PtV2S4Se2 (space group C2/m)
functional: r2SCAN+D3(BJ)
average distance from the V site to its 7 nearest neighbors: 2.420 Å

ZrVO4 (space group Pc)
functional: r2SCAN meta-GGA
average distance from the V site to its 7 nearest neighbors: 2.118 Å